TiCoFrOF5 (Imma, orthorhombic) / r²SCAN+U / Co 3d orbital occupancy per atom 7.1 / normalized first moment of the occupied Co 3d projected density of states about the VBM -2.13 eV / Ti 3d orbital occupancy per atom 1.8 / normalized first moment of the occupied Ti 3d projected density of states about the VBM -4.03 eV / O 2p orbital occupancy per atom 4.9 / normalized first moment of the occupied O 2p projected density of states about the VBM -1.87 eV
C14H18N12O8Zn (P-1, triclinic) / HSE06 hybrid DFT / calculated smallest direct gap 4.11 eV / calculated fundamental gap including spin–orbit effects 4.08 eV
Sc6NiGa3 (P21/m) / r2SCAN meta-GGA / plasma energy ħω_p 1.53 eV / root-mean-square Fermi velocity 1.63 ×10⁵ m/s / ρ0λ product 37.5 ×10⁻¹⁶ Ω m² / minimum plasma frequency 1.28 eV / highest plasma frequency ωp in any direction 1.84 eV / best-axis ρλ 28.7 ×10⁻¹⁶ Ω m²
RhMn3Ti4 (Pmmm, orthorhombic) / r2SCAN meta-GGA / second-order elastic constant C44 97.6 GPa / second-order elastic constant C55 58.9 GPa / second-order elastic constant C66 58.7 GPa
MgAcH5 (Cmcm, orthorhombic) / r2SCAN meta-GGA / electron effective mass along c 0.35 m₀ / electron effective mass me* along the a direction 0.39 m₀ / electron mass parallel to the b-axis 0.46 m₀
BiCu2GaSe4 (I-42m) / r²SCAN+rVV10 / basal-plane hole effective mass 0.65 m₀ / hole effective mass along [001] 5.2 m₀
Al2MnTe4 (P-42m, tetragonal) / r²SCAN+rVV10 / electron effective mass for density of states calculations 0.66 m₀ / NC (300 K) 1.4e+19 cm^-3 / energy distance to the next-lowest conduction band with the same spin orientation 0.17 eV / valence-band hole effective mass 0.64 m₀ / effective hole mass for density of states calculations 1.9 m₀ / effective density of states in the valence band at room temperature 6.4e+19 cm^-3
BaZrI6O18 (P-1, triclinic) / r2SCAN meta-GGA / electron effective mass at 15° from the b axis 1.2 m₀ / electron effective mass along a direction 18° from the reciprocal axis c* 2.2 m₀ / electron effective mass at 9° from the a axis 10 m₀
NdI2Br (C2/m, monoclinic) / r²SCAN+rVV10 shifted to the HSE06 gap (remark: 4f levels left out) / energy at which direct absorption first reaches 1 per micrometre 3.90 eV / calculated energy difference ΔE (absorption onset minus band gap) 0.37 eV / energy at which direct absorption first reaches 10 per micrometre 4.13 eV / direct-transition absorption coefficient α(589 nm) 0.00 per μm / maximum theoretical PV efficiency for a 0.5-micrometer-thick absorber (direct absorption only) 0.2 %
Pu2YRb3Se6 (C2/m, monoclinic) / r²SCAN+rVV10 shifted to the HSE06 gap / refractive index n for 589 nm light polarised normal to (001) 2.14 / na(589 nm) 2.33 / nb(589 nm) 2.37
PbCuDy (P63mc, hexagonal) / r2SCAN meta-GGA / Re εr at 633 nm wavelength 11 / ε″(633 nm) 36
La2NiPt6B (R-3m) / r2SCAN meta-GGA / electric field gradient Vzz at La 2.90 ×10²¹ V/m² / η of the EFG at La 0.00 / absolute value of eQV_zz/h at the lanthanum nucleus 14.4 MHz / highest La NQR frequency 3.09 MHz / electric field gradient Vzz at Ni -3.31 ×10²¹ V/m² / η of the EFG at Ni 0.00